Computed values

We ran r²SCAN+rVV10 on triclinic C26H40P2 (No. 2) and found that its elastic stiffness constant C45 is 0.0 GPa, its elastic stiffness constant C46 is -1.2 GPa and its elastic stiffness constant C56 is -0.4 GPa.